Calculated properties

We ran PBE+D3(BJ) on In₂SbBr [P6̄m2] (under an applied pressure of 1.5 GPa) and found that its density ρ is 6.521 g/cm^3, its average nearest-neighbor distance ⟨dNN⟩ is 2.938 Å, its shortest center-to-vertex distance in the Br coordination polyhedron is 2.966 Å, its maximum distance from Br to its first-shell neighbors is 2.966 Å and its volume change is -32.74 %.
We ran PBEsol on LaMn₂Co₃ [P6/mmm] and found that its density ρ is 8.346 g/cm^3, its average nearest-neighbor distance ⟨dNN⟩ is 2.485 Å, its cell parameter a is 5.081 Å, its c is 3.787 Å and its mean bond length between the Co site and its 8 nearest neighbours is 2.468 Å.
We ran PBEsol on Zr₂AgNi [P4/mmm] and found that its density ρ is 8.339 g/cm^3, its average nearest-neighbor distance ⟨dNN⟩ is 2.787 Å, its cell parameter a is 2.965 Å, its c is 7.905 Å and its mean bond length between the Ag site and its 14 nearest neighbours is 3.151 Å.
We ran r2SCAN+D3(BJ) on ordered ZrSe₀.₅Te₁.₅ [Pm] and found that its density ρ is 5.884 g/cm^3, its average nearest-neighbor distance ⟨dNN⟩ is 2.793 Å, its cell parameter a is 6.814 Å, its cell parameter along the b axis is 3.934 Å, its c is 13.74 Å and its conventional-cell β is 99.13 deg.
When MgLu₂Ga [Fm3̄m] is calculated with PBEsol, the density ρ is 8.432 g/cm^3, the average nearest-neighbor distance ⟨dNN⟩ is 3.051 Å, the cell parameter a is 7.046 Å and the mean bond length between the Ga site and its 8 nearest neighbours is 3.051 Å.
We ran PBEsol on Cu2AuGa [Fm-3m] and found that its density ρ is 11.93 g/cm^3, its average nearest-neighbor distance ⟨dNN⟩ is 2.611 Å, its cell parameter a is 6.030 Å and its mean bond length between the Au site and its 8 nearest neighbours is 2.611 Å.
When antimony telluride iodide [P2₁/c] is calculated with PBE+D3(BJ), the density ρ is 5.752 g/cm^3, the average nearest-neighbor distance ⟨dNN⟩ is 2.919 Å, the cell parameter along the b axis is 8.513 Å, the c is 7.436 Å, the conventional-cell β is 110.6 deg and the mean bond length between the Sb site and its 4 nearest neighbours is 3.017 Å. Measurements on SbTeI (Pnma) find a density of 5.96 g/cm³ (298 K, X-ray).
We ran PBE on tantalum monoarsenide [P6̄2m] and found that its density ρ is 10.48 g/cm^3, its average nearest-neighbor distance ⟨dNN⟩ is 2.539 Å, its cell parameter a is 6.517 Å, its c is 3.308 Å and its mean bond length between the As site and its 5 nearest neighbours is 2.594 Å.